Simulation summary

DFT (PBEsol) gives fluorine atoms randomly occupying ruthenium lattice sites in Ru (P6_3/mmc) (3.1 per 100 lattice sites) (remark: many defects may have changed form on relaxing) a closest F···F contact of 2.23 Å, a smallest separation between any fluorine atom and its nearest ruthenium neighbour of 2.05 Å and a closest Ru···Ru contact of 2.50 Å.